DFT results

rock-salt magnesium oxide, rhenium dopant on a magnesium site, charge +3, spin 1, about D4h symmetry, nucleus: O with 6 Mg at 2.04 to 2.14 Å, 4.68 Å from the atom with the most spin, mean of 8 alike | r2SCAN on HSE06 geometries (remark: in a test radical the isotropic part was over 25% off the all-electron value) | ¹⁷O isotropic hyperfine coupling constant -0.33 MHz | uniaxial hyperfine constant b of the oxygen-17 nucleus (A∥ = a + 2b) -0.21 MHz